DFT results

Formula & System & Method & Remark & Result \\
\hline
[1-210] symmetric tilt grain boundary with boundary plane (10-12) in hcp Ti & - & PBEsol + Landauer transport & the same calculation in r2SCAN missed its lab check & RA 0.891 fΩ m²; average probability of electron reflection 37.4 %; areal Landauer conductance 0.4197 ×10¹⁵ S/m² \\
(101) twin grain boundary in MnP-structured NiSi & - & PBEsol + Landauer transport & the same calculation in r2SCAN missed its lab check on pure metals' clean boundaries; a lower structure may exist & RA 1.58 fΩ m²; average probability of electron reflection 49.9 %; areal Landauer conductance 0.3168 ×10¹⁵ S/m² \\
the Σ9 (11 11 -1)/(-1-11)[1-10] asymmetric tilt grain boundary in fcc Ir & - & r2SCAN + Landauer transport & this method missed its lab check; may not be converged & RA 0.594 fΩ m²; electron reflection coefficient R (mean), (11 11 -1) side incidence 55.0 %; electron reflection coefficient R (mean), (-1-11) side incidence 52.2 %; areal Landauer conductance 0.9026 ×10¹⁵ S/m² \\
Mo/Mo via interface, bcc (110) on both sides, with 7.1 B atoms/nm² at the interface & listed from the bottom up, close-packed rows parallel & r2SCAN + Landauer transport & this method missed its lab check on sharp joins of pure metals; an idealized interface & RA 0.357 fΩ m²; average probability of electron reflection 29.2 %; areal Landauer conductance 0.8194 ×10¹⁵ S/m² \\
Σ41 (540)[001] symmetric tilt grain boundary in fcc Cu & - & LAK + Landauer transport & the same calculation in r2SCAN missed its lab check; a lower structure may exist; may depend on the cell's size & RA 0.0593 fΩ m²; average probability of electron reflection 6.48 %; areal Landauer conductance 1.092 ×10¹⁵ S/m² \\
Σ29 (520)[001] symmetric tilt grain boundary in CsCl-type NiAl & - & PBEsol + Landauer transport & the same calculation in r2SCAN missed its lab check on pure metals' clean boundaries & RA 0.783 fΩ m²; average probability of electron reflection 44.2 %; areal Landauer conductance 0.5649 ×10¹⁵ S/m² \\
Σ65 (970)[001] symmetric tilt grain boundary in bcc W & - & LAK + Landauer transport & the same calculation in r2SCAN missed its lab check & RA 1.28 fΩ m²; average probability of electron reflection 47.7 %; areal Landauer conductance 0.3727 ×10¹⁵ S/m² \\
asymmetric 27.8° grain boundary (2 -8 7)/(-10 4 1) (Σ13) in L12 Al3Li & - & PBEsol + Landauer transport & the same calculation in r2SCAN missed its lab check on pure metals' clean boundaries & RA 0.691 fΩ m²; average probability of electron reflection 39.5 %; areal Landauer conductance 0.5720 ×10¹⁵ S/m² \\
the fcc Cu(111) / bcc W(110) junction & listed from the bottom up, matched at 10:8 surface cells, strained by up to 1.2%, each crystal's close-packed rows turned from the last one's by 6° & r2SCAN + Landauer transport & this method missed its lab check; an idealized interface & RA 2.85 fΩ m²; mean electron reflectivity seen from the lower Cu 77.0 %; ⟨R⟩ for electrons impinging from the top W lead 68.9 %; areal Landauer conductance 0.2556 ×10¹⁵ S/m² \\
59° (-9 3 4)/(7 -1 -16) asymmetric grain boundary in C11b MoSi2 & - & LAK + Landauer transport & the same calculation in r2SCAN missed its lab check on pure metals' clean boundaries; sensitive to the cell, as the crystal has few channels; a form of nearly equal energy has another resistance & RA 25.6 fΩ m²; electron reflection coefficient R (mean), (-9 3 4) side incidence 72.6 %; electron reflection coefficient R (mean), (7 -1 -16) side incidence 76.0 %; areal Landauer conductance 0.02901 ×10¹⁵ S/m² \\
the CsCl-type RuAl(110) / C54 TiSi2(001) junction & listed from the bottom up, matched at 8:5 surface cells, strained by up to 1.1%, each crystal's close-packed rows turned from the last one's by 24°, with a the shortest axis and c the longest & PBEsol + Landauer transport & the same calculation in r2SCAN missed its lab check on sharp joins of pure metals; an idealized interface & RA 1.97 fΩ m²; mean electron reflectivity (incidence from the lower RuAl) 77.6 %; mean electron reflection probability for incidence from the upper TiSi2 42.2 %; areal Landauer conductance 0.3047 ×10¹⁵ S/m² \\
asymmetric 38.8° grain boundary (-8 -11 10)/(16 -5 -2) (Σ95) in fcc Rh & - & r2SCAN + Landauer transport & this method missed its lab check; a lower structure may exist & RA 0.445 fΩ m²; electron reflection coefficient R (mean), (-8 -11 10) side incidence 49.0 %; electron reflection coefficient R (mean), (16 -5 -2) side incidence 51.9 %; areal Landauer conductance 1.134 ×10¹⁵ S/m² \\
fcc Cu(111) / Pnma Rh2Si(010) junction & listed from the bottom up, matched at 14:2 surface cells, strained by up to 2.7%, close-packed rows parallel & PBEsol + Landauer transport & the same calculation in r2SCAN missed its lab check on sharp joins of pure metals; an idealized interface & RA 2.01 fΩ m²; mean electron reflectivity seen from the lower Cu 74.3 %; mean electron reflection probability for incidence from the upper Rh2Si 40.3 %; areal Landauer conductance 0.2854 ×10¹⁵ S/m² \\
hcp Ru(0001) / L12 Al3Li(111) junction & listed from the bottom up, matched at 4:1 surface cells, strained by up to 2.3%, close-packed rows parallel & PBEsol + Landauer transport & the same calculation in r2SCAN missed its lab check on sharp joins of pure metals; an idealized interface & RA 1.34 fΩ m²; mean electron reflectivity seen from the lower Ru 72.2 %; mean electron reflection probability for incidence from the upper Al3Li 51.6 %; areal Landauer conductance 0.4621 ×10¹⁵ S/m² \\
the Σ67 (337)[1-10] symmetric tilt grain boundary in rock-salt ZrN & - & r2SCAN + Landauer transport & this method missed its lab check on pure metals' clean boundaries; a lower structure may exist; may not be converged & RA 2.14 fΩ m²; average probability of electron reflection 70.6 %; areal Landauer conductance 0.3307 ×10¹⁵ S/m² \\
Σ11 (441)/(-2-25)[1-10] asymmetric tilt grain boundary in fcc Ag & - & LAK + Landauer transport & the same calculation in r2SCAN missed its lab check; a lower structure may exist; may depend on the cell's size & RA 0.159 fΩ m²; electron reflection coefficient R (mean), (441) side incidence 13.8 %; electron reflection coefficient R (mean), (-2-25) side incidence 10.9 %; areal Landauer conductance 0.7757 ×10¹⁵ S/m² \\
fcc Rh(111) / 1 atomic plane of hcp Ru(0001) / fcc Rh(111) junction & listed from the bottom up, strained by up to 0.4%, close-packed rows parallel, the two leads twinned & LAK + Landauer transport & the same calculation in r2SCAN missed its lab check on sharp joins of pure metals; an idealized interface & RA 0.246 fΩ m²; average probability of electron reflection 35.4 %; areal Landauer conductance 1.437 ×10¹⁵ S/m² \\
L1_2 Al3Sc(111)/N/L1_2 Al3Sc(111) junction with 3.5 N atoms/nm² & listed from the bottom up, close-packed rows parallel, the two leads twinned & PBEsol + Landauer transport & the same calculation in r2SCAN missed its lab check on sharp joins of pure metals; an idealized interface & RA 1.69 fΩ m²; average probability of electron reflection 47.7 %; areal Landauer conductance 0.2830 ×10¹⁵ S/m² \\
Σ7 (321)[-111] symmetric tilt grain boundary in rock-salt TiN & - & LAK + Landauer transport & the same calculation in r2SCAN missed its lab check on pure metals' clean boundaries & RA 1.06 fΩ m²; average probability of electron reflection 57.5 %; areal Landauer conductance 0.5442 ×10¹⁵ S/m² \\
hcp Ru(0001) / AlAu2-terminated P21/m AuAl(101) junction & listed from the bottom up, matched at 10:2 surface cells, strained by up to 2.7%, each crystal's close-packed rows turned from the last one's by 8° & PBEsol+SOC + Landauer transport & the same calculation in r2SCAN missed its lab check on sharp joins of pure metals; an idealized interface; may not be converged & RA 2.28 fΩ m²; mean electron reflectivity seen from the lower Ru 82.5 %; mean electron reflection probability for incidence from the upper AuAl 50.3 %; areal Landauer conductance 0.2906 ×10¹⁵ S/m² \\
(30-34) twin boundary in WC-type WC & - & r2SCAN + Landauer transport & this method missed its lab check on pure metals' clean boundaries; a lower structure may exist & RA 6.83 fΩ m²; average probability of electron reflection 64.6 %; areal Landauer conductance 0.09456 ×10¹⁵ S/m² \\
fluorite-type NiSi2(111)/O (3.2 nm⁻²)/NiSi2(111) junction with both leads Si-terminated & listed from the bottom up, close-packed rows parallel, the two leads twinned & r2SCAN + Landauer transport & this method missed its lab check on sharp joins of pure metals; an idealized interface & RA 6.35 fΩ m²; average probability of electron reflection 78.4 %; areal Landauer conductance 0.1235 ×10¹⁵ S/m² \\
the bcc Mo(110) / about 7 Å of melt-quenched MoO2 / bcc Mo(110) junction & mean of 3 small samples, listed from the bottom up, close-packed rows parallel & r2SCAN + Landauer transport & this method missed its lab check on sharp joins of pure metals; a learned potential made the glass; the film has reacted with the leads & RA 8.73 fΩ m² \\
[1-210] symmetric tilt grain boundary with boundary plane (10-15) in hcp Os & - & PBEsol + Landauer transport & the same calculation in r2SCAN missed its lab check & RA 0.919 fΩ m²; average probability of electron reflection 57.7 %; areal Landauer conductance 0.6284 ×10¹⁵ S/m² \\
Σ43 (335)[1-10] symmetric tilt grain boundary in CsCl-type RuAl & - & PBEsol + Landauer transport & the same calculation in r2SCAN missed its lab check on pure metals' clean boundaries & RA 0.798 fΩ m²; average probability of electron reflection 52.4 %; areal Landauer conductance 0.6562 ×10¹⁵ S/m² \\
fcc Cu(111) / 1 atomic plane of hcp Ru(0001) / fcc Cu(111) junction & listed from the bottom up, matched at 13:12:13 surface cells, strained by up to 1.8%, each crystal's close-packed rows turned from the last one's by 16° then 16°, the two leads aligned & PBEsol + Landauer transport & the same calculation in r2SCAN missed its lab check on sharp joins of pure metals; an idealized interface; a layer is distorted or partly rebuilt; its magnetic state is unsure; a lower structure may exist & RA 0.447 fΩ m²; average probability of electron reflection 33.2 %; areal Landauer conductance 0.7423 ×10¹⁵ S/m² \\
MnP-type PtSi(010) / 4 atomic planes of hcp Ru(0001) / MnP-type PtSi(010) junction & listed from the bottom up, matched at 3:16:3 surface cells, strained by up to 3.1%, each crystal's close-packed rows turned from the last one's by 8° then 8° & PBEsol + Landauer transport & the same calculation in r2SCAN missed its lab check on sharp joins of pure metals; an idealized interface; a lower structure may exist & RA 3.58 fΩ m²; average probability of electron reflection 60.5 %; areal Landauer conductance 0.1687 ×10¹⁵ S/m² \\
(11-20) twin grain boundary in WC-structured MoP & - & r2SCAN + Landauer transport & this method missed its lab check on pure metals' clean boundaries & RA 6.47 fΩ m²; average probability of electron reflection 79.6 %; areal Landauer conductance 0.1229 ×10¹⁵ S/m² \\
Σ27 (115)[1-10] symmetric tilt grain boundary in CsCl-type RhAl & - & PBEsol + Landauer transport & the same calculation in r2SCAN missed its lab check on pure metals' clean boundaries & RA 4.26 fΩ m²; average probability of electron reflection 66.5 %; areal Landauer conductance 0.1564 ×10¹⁵ S/m² \\
interface between fcc Rh(111) and MnP-type NiSi(010) & listed from the bottom up, matched at 23:5 surface cells, strained by up to 0.4%, each crystal's close-packed rows turned from the last one's by 3° & r2SCAN + Landauer transport & this method missed its lab check on sharp joins of pure metals; an idealized interface; it has moments that may be an artifact; a lower structure may exist & RA 1.16 fΩ m²; mean electron reflectivity seen from the lower Rh 80.1 %; mean electron reflection probability for incidence from the upper NiSi 22.2 %; areal Landauer conductance 0.4423 ×10¹⁵ S/m² \\
L12 Al3Sc(111) / Si-terminated fluorite CoSi2(111) junction & listed from the bottom up, matched at 3:7 surface cells, strained by up to 0.3%, each crystal's close-packed rows turned from the last one's by 11° & LAK + Landauer transport & the same calculation in r2SCAN missed its lab check on sharp joins of pure metals; an idealized interface & RA 2.04 fΩ m²; mean electron reflectivity (incidence from the lower Al3Sc) 48.4 %; mean electron reflection probability for incidence from the upper CoSi2 65.5 %; areal Landauer conductance 0.2797 ×10¹⁵ S/m² \\
the (33-62)[1-100] symmetric tilt grain boundary in hcp Ru & - & LAK + Landauer transport & the same calculation in r2SCAN missed its lab check & RA 0.554 fΩ m²; average probability of electron reflection 45.9 %; areal Landauer conductance 0.8288 ×10¹⁵ S/m² \\